Compound & Symmetry & Method & Result \\
\hline
BiBa3P & Pnma & HSE06 & calculated minimum direct band gap 1.24 eV; calculated E_g^SOC 1.06 eV; calculated min. direct gap (incl. SOC) 1.06 eV \\
La2Ni3Ga & Fmmm & r²SCAN & L* value 82; CIELAB red-green coordinate a* 1; yellowness (b*) 4; C* value in CIELAB color space 4 \\
RaSiN2 & Cmce & r2SCAN shifted to the HSE06 gap & index of refraction for a-polarized light (589 nm) 2.25; refractive index n along [010] at λ = 589 nm 2.24; n_c(589 nm) 2.23 \\
MgZrRhPt & F-43m & r²SCAN & imaginary part of the interband dielectric function at 3 eV 12; imaginary part of the interband dielectric function at 5 eV 11 \\
ZrScCa2Sb4 & P2/m & r2SCAN+rVV10 & average volume per atom 28.1 A^3/atom \\
Rb2CdH4 & Pnma & r²SCAN & electron effective mass 0.73 mₑ \\
Al5IrNiSr & Imm2 & r²SCAN & imaginary part of the interband dielectric function at 3 eV 9.8; imaginary part of the interband dielectric function at 5 eV 7.3 \\
RhYbB4 & Pbam & r²SCAN & Yb 5d partial density of states at the Fermi level per eV per Yb atom 0.14; Yb 4f partial density of states at the Fermi level per eV per Yb atom 1.26; Rh 4d partial density of states at the Fermi level per eV per Rh atom 0.51; B 2p partial density of states at the Fermi level per eV per B atom 0.16 \\
ordered Ba0.5Ca1.5Mg & P4/mmm & r²SCAN & worst-axis ρ_0λ 38.9 ×10⁻¹⁶ Ω m² \\
NdMoO4Br & P-1 & r²SCAN & shear modulus 20.5 GPa; E-modulus 54.6 GPa; Poisson's ratio ν 0.33; D_calc 4.79 g/cm^3; bulk modulus −V(∂P/∂V) 48.4 GPa; universal anisotropy index A^U 4.2 \\
Sn2YLa9 & P4/mmm & r²SCAN & magnetic moment per atom 0.00 μ_B/atom \\
Al3Mo2Nb4C3 & C2/c & r²SCAN & worst-axis ρ_0λ 38.3 ×10⁻¹⁶ Ω m² \\